Computed values

* CoAlSi in No. 216, neutral Co(Al), 24 atoms per supercell: HSE06 density of states within about 0.4 eV of the Fermi level 0.371 states/eV per atom
* HfN in P63/mmc, O substituting for N, 1 in 16: HSE06 density of states within about 0.4 eV of the Fermi level 0.151 states/eV per atom